DFT results

With hybrid DFT (HSE06), we obtain for a substitutional Ca impurity at the Si site in 3C-SiC (remark: a further charge may be stable) a minimum stable charge state of -2 e. Calculations on a substitutional In impurity at the Hf site in ordered Hf0.5Zr0.5O2 [Cmmm] with hybrid DFT (HSE06) (remark: a lower state may be missing; a further charge may be stable; not checked against measurements) yield a minimum stable charge state of -1 e.